| Crystal | System | Functional | Remark | Switching barrier [meV per formula unit] |
|---|---|---|---|---|
| Zn and Hf co-doped wurtzite AlN (8.33% and 8.33% of cation sites, respectively) | (0001) layer, 0% biaxial strain, one quasi-random Al₄₀Zn₄Hf₄N₄₈ structure, lowest polarization-inversion path found with no constraint on the path, 48 formula units | LDA | not checked against measurements | 83.9 |